Calculated properties

Q: What does HSE06 ΔSCF give for a Hf atom (bonded to 6 O at 2.01 to 2.25 Å; 1.8 Å into the amorphous HfO2 from the interface) in a stack of HfO₂ on InP(001) with In termination (remark: atoms' shifts narrowly missed their lab check; one small model of the interface; the frozen core made Hf's shifts 21% too large in test molecules)?
A: The core-level Hf 4f binding-energy shift (relative to the mean line inside the amorphous HfO2) is 0.02 eV.

Q: What does HSE06 ΔSCF give for a Hf atom (bonded to 5 O at 1.99 to 2.25 Å; 2.0 Å from the defect's centre; 2.7 Å into the amorphous HfO2 from the interface) at an O vacancy (charge 0; 4.2 Å into the amorphous HfO2 from the interface) in a stack of HfO₂/Si(001) (remark: atoms' shifts narrowly missed their lab check; one small model of the interface; the frozen core made Hf's shifts 21% too large in test molecules)?
A: The core-level Hf 4f binding-energy shift (relative to the mean line inside the amorphous HfO2 without the defect) is -0.62 eV.

Task: estimate the HSE06 ΔSCF result for a Hf atom (bonded to 7 O at 2.04 to 2.26 Å; 6.3 Å into the monoclinic HfO2 from the interface) in a stack of monoclinic HfO2(001) on amorphous SiO2 (remark: atoms' shifts narrowly missed their lab check; one small model of the interface; the frozen core made Hf's shifts 21% too large in test molecules).
Answer: core-level Hf 4f binding-energy shift (relative to the mean line inside the monoclinic HfO2) 0.00 eV

Q: What does HSE06 ΔSCF on r2SCAN geometries give for N at an interstitial site (Nᵢ) in ordered Hf₀.₅Zr₀.₅O₂ (Pc, monoclinic) (polar orthorhombic phase, Hf and Zr in alternate (001) planes, charge +1, atom: Hf with 6 O at 2.06 to 2.24 Å and 1 N at 2.17 Å, 2.2 Å from the defect) (remark: such values missed their lab check, which had only other elements; the frozen core may make Hf's shifts 10 to 20% too large)?
A: The core-level Hf 4f binding-energy shift (relative to the perfect crystal) is -0.12 eV.

Task: estimate the PBEsol ΔSCF on HSE06 geometries result for a Hf atom (bonded to 6 O at 1.96 to 2.19 Å; 1.2 Å into the amorphous HfO2 from the SiO2/HfO2 interface nearest the channel's lower face) in a stack of HfO2/SiO2 on Si(001) (model 2) (remark: atoms' shifts narrowly missed their lab check; one small model of the interface; a final state kept from drawing electrons into an empty level; the frozen core made Hf's shifts 21% too large in test molecules).
Answer: core-level Hf 4f binding-energy shift (relative to the mean line inside the amorphous HfO2) -0.16 eV, initial-state part of the Hf 4f shift (relative to the mean line inside the amorphous HfO2) -0.31 eV and final-state (screening) part of the Hf 4f shift (relative to the mean line inside the amorphous HfO2) 0.15 eV

Task: estimate the PBEsol ΔSCF on HSE06 geometries result for a Hf atom (bonded to 4 O at 1.94 to 2.11 Å; 2.0 Å from the defect's centre; 0.7 Å into the amorphous HfO2 from the interface) at an O vacancy (charge 0; 1.0 Å into the amorphous Al2O3 from the interface) in a stack of amorphous HfO₂/amorphous Al₂O₃ heterostructure (remark: atoms' shifts narrowly missed their lab check; one small model of the interface; the frozen core made Hf's shifts 21% too large in test molecules).
Answer: core-level Hf 4f binding-energy shift (relative to the mean line inside the amorphous HfO2 without the defect) -0.42 eV, initial-state part of the Hf 4f shift (relative to the mean line inside the amorphous HfO2 without the defect) -0.32 eV and final-state (screening) part of the Hf 4f shift (relative to the mean line inside the amorphous HfO2 without the defect) -0.10 eV

Task: estimate the r2SCAN ΔSCF result for a Hf atom (bonded to 7 O at 2.01 to 2.23 Å; 3.4 Å from the defect's centre; 3.7 Å into the monoclinic HfO2(010) from the electrode's outer plane) at La on Hf's site (3.0 Å into the monoclinic HfO2(010) from the electrode's outer plane) in a stack of m-HfO₂(010) with TiN(001) top and bottom electrodes and 7.5 additional O atoms per nm² (remark: atoms' shifts narrowly missed their lab check; one small model of the interface; includes a wider rearrangement of the stack; the shift's zero is unsure by a few tenths of an eV; the frozen core made Hf's shifts 21% too large in test molecules).
Answer: core-level Hf 4f binding-energy shift (relative to the mean line 3 to 5.5 Å from the metal in the monoclinic HfO2(010) without the defect) -0.82 eV

Q: What does HSE06 ΔSCF give for a Hf atom (bonded to 6 O at 2.04 to 2.33 Å; 1.9 Å from the defect's centre; 0.4 Å into the amorphous HfO2 from the interface) at an O vacancy with added 2 H (charge +4; 0.3 Å into the amorphous In2O3 from the interface) in a stack of amorphous HfO₂/amorphous In₂O₃ heterostructure (remark: atoms' shifts narrowly missed their lab check; one small model of the interface; includes a wider rearrangement of the stack; atoms move off their sites; the passivant doesn't stay bonded at the defect; the frozen core made Hf's shifts 21% too large in test molecules)?
A: The core-level Hf 4f binding-energy shift (relative to the same atom without the defect) is 0.53 eV.

Task: estimate the r2SCAN ΔSCF on HSE06 geometries result for a Hf atom (bonded to 7 O at 2.09 to 2.21 Å and 1 H at 2.46 Å; bonded to the added H; 4.0 Å into the orthorhombic Hf0.5Zr0.5O2 from the interface) at interstitial H (charge -1; 3.4 Å into the orthorhombic Hf0.5Zr0.5O2 from the interface) in a stack of interface model of orthorhombic Hf₀.₅Zr₀.₅O₂(100) on a-SiO₂ (remark: atoms' shifts narrowly missed their lab check; one small model of the interface; the alloy is an ordered stand-in; the frozen core made Hf's shifts 21% too large in test molecules).
Answer: core-level Hf 4f binding-energy shift (relative to the same atom without the defect) -0.22 eV

Q: What does r2SCAN ΔSCF give for S on O's site next to interstitial N in monoclinic HfO2 (P21/c) (charge -3, on the O site with 3 Hf at 2.04 to 2.14 Å, atom: Hf with 5 O at 2.04 to 2.46 Å, 1 N at 2.06 Å and 1 S at 2.51 Å, 2.1 Å from the defect) (remark: such values missed their lab check, which had only other elements; the frozen core may make Hf's shifts 10 to 20% too large)?
A: The core-level Hf 4f binding-energy shift (relative to the perfect crystal) is -1.24 eV, the initial-state part of the Hf 4f shift (relative to the perfect crystal) is -0.99 eV and the final-state (screening) part of the Hf 4f shift (relative to the perfect crystal) is -0.25 eV.

Task: estimate the HSE06 ΔSCF result for a Hf atom (bonded to 5 O at 1.93 to 2.11 Å; 4.5 Å from the defect's centre; 1.5 Å into the amorphous HfO2 from the interface) at an O vacancy with added H (charge +1; 0.4 Å into the amorphous HfO2 from the interface) in a stack of amorphous HfO₂/amorphous In₃GaZn₂O₈ heterostructure (remark: atoms' shifts narrowly missed their lab check; one small model of the interface; atoms move off their sites; the passivant doesn't stay bonded at the defect; the frozen core made Hf's shifts 21% too large in test molecules).
Answer: core-level Hf 4f binding-energy shift (relative to the mean line inside the amorphous HfO2 without the defect) 0.01 eV

Task: estimate the PBEsol ΔSCF on r2SCAN geometries result for a Hf atom (bonded to 5 O at 2.03 to 2.15 Å and 3 Ru at 3.05 to 3.57 Å; 2.8 Å into the amorphous HfO2 from the electrode's outer plane) in a stack of amorphous HfO₂ film between (0001)-oriented ruthenium electrodes (remark: atoms' shifts narrowly missed their lab check; one small model of the interface; the stack has a lower, rebuilt form; a final state screened by an electron from the metal, up to 1 eV under the poorly screened one; the shift's zero is unsure by a few tenths of an eV; the frozen core made Hf's shifts 21% too large in test molecules).
Answer: core-level Hf 4f binding-energy shift (relative to the mean line 3 to 5.5 Å from the metal in the amorphous HfO2) -0.25 eV, initial-state part of the Hf 4f shift (relative to the mean line 3 to 5.5 Å from the metal in the amorphous HfO2) 0.19 eV and final-state (screening) part of the Hf 4f shift (relative to the mean line 3 to 5.5 Å from the metal in the amorphous HfO2) -0.44 eV

Q: What does r2SCAN ΔSCF give for a Hf atom (bonded to 5 O at 2.05 to 2.20 Å and 1 W at 2.83 Å; 2.6 Å into the amorphous HfO2 from the electrode's outer plane) in a stack of amorphous HfO2 between W(110) electrodes (remark: atoms' shifts narrowly missed their lab check; one small model of the interface; the stack has a lower, rebuilt form; a final state screened by an electron from the metal, up to 1 eV under the poorly screened one; the shift's zero is unsure by a few tenths of an eV; the frozen core made Hf's shifts 21% too large in test molecules)?
A: The core-level Hf 4f binding-energy shift (relative to the mean line 3 to 5.5 Å from the metal in the amorphous HfO2) is -1.00 eV.

Task: estimate the PBEsol ΔSCF on HSE06 geometries result for a Hf atom (bonded to 7 O at 1.98 to 2.21 Å; 5.9 Å into the amorphous HfO2 from the interface) in a stack of HfO₂ on InAs(001) with In termination (remark: atoms' shifts narrowly missed their lab check; one small model of the interface; the frozen core made Hf's shifts 21% too large in test molecules).
Answer: core-level Hf 4f binding-energy shift (relative to the mean line inside the amorphous HfO2) -0.01 eV, initial-state part of the Hf 4f shift (relative to the mean line inside the amorphous HfO2) -0.02 eV and final-state (screening) part of the Hf 4f shift (relative to the mean line inside the amorphous HfO2) 0.01 eV

Task: estimate the HSE06 ΔSCF result for a Hf atom (bonded to 6 O at 2.02 to 2.27 Å and 1 F at 2.19 Å; bonded to the added F; 2.2 Å into the amorphous HfO2 from the interface) at an O vacancy with added 2 F (charge +2; 0.9 Å into the amorphous HfO2 from the interface) in a stack of amorphous HfO₂/amorphous InGaZnO₄ heterostructure (remark: atoms' shifts narrowly missed their lab check; one small model of the interface; includes a wider rearrangement of the stack; atoms move off their sites; the frozen core made Hf's shifts 21% too large in test molecules).
Answer: core-level Hf 4f binding-energy shift (relative to the same atom without the defect) 0.27 eV

Task: estimate the r2SCAN ΔSCF result for a F-on-O substitution adjacent to a Hf-on-Si substitution (F_O–Hf_Si) in alpha-quartz SiO₂ (P3₂21, trigonal) (charge +1, atom: Hf with 6 O at 1.89 to 2.84 Å, part of the defect) (remark: such values missed their lab check, which had only other elements; the frozen core may make Hf's shifts 10 to 20% too large).
Answer: core-level Hf 4f binding-energy shift (relative to Hf on Si's site at charge 0) 1.59 eV, initial-state part of the Hf 4f shift (relative to Hf on Si's site at charge 0) 1.70 eV and final-state (screening) part of the Hf 4f shift (relative to Hf on Si's site at charge 0) -0.11 eV

Q: What does HSE06 ΔSCF on HSE06+D3(BJ) geometries give for a Hf atom (bonded to 5 O at 1.96 to 2.18 Å; 1.6 Å into the amorphous HfO2 from the interface) in a stack of monolayer WSe₂ capped with amorphous HfO₂ (remark: atoms' shifts narrowly missed their lab check; one small model of the interface; the frozen core made Hf's shifts 21% too large in test molecules)?
A: The core-level Hf 4f binding-energy shift (relative to the mean line inside the amorphous HfO2) is 0.10 eV.

Q: What does LAK ΔSCF on r2SCAN geometries give for a Hf atom (bonded to 5 O at 1.97 to 2.29 Å and 1 N at 2.75 Å; bonded to the added N; 2.7 Å into the monoclinic HfO2(001) from the electrode's outer plane) at interstitial N (0.4 Å outside the electrode's outer plane) in a stack of Ti₃AlC(001)/monoclinic HfO₂(001)/Ti₃AlC(001) (remark: atoms' shifts narrowly missed their lab check; one small model of the interface; the stack's own moments are left out; without the defect, a final state screened by an electron from the metal, up to 1 eV under the poorly screened one; a final state screened by an electron from the metal, up to 1 eV under the poorly screened one; the frozen core made Hf's shifts 21% too large in test molecules)?
A: The core-level Hf 4f binding-energy shift (relative to the same atom without the defect) is 0.30 eV.

Q: What does r2SCAN ΔSCF give for a Hf-on-In substitution (Hf_In) in ZnGaInO₄ (P2/m, monoclinic) (Ga and Zn ordered in rows, charge +1, on the In site with 6 O at 2.17 to 2.23 Å, atom: Hf with 7 O at 2.07 to 2.33 Å, part of the defect) (remark: such values missed their lab check, which had only other elements; the frozen core may make Hf's shifts 10 to 20% too large)?
A: The core-level Hf 4f binding-energy shift (relative to Hf on Ga's site at charge +1) is 0.38 eV, the initial-state part of the Hf 4f shift (relative to Hf on Ga's site at charge +1) is 0.46 eV and the final-state (screening) part of the Hf 4f shift (relative to Hf on Ga's site at charge +1) is -0.08 eV.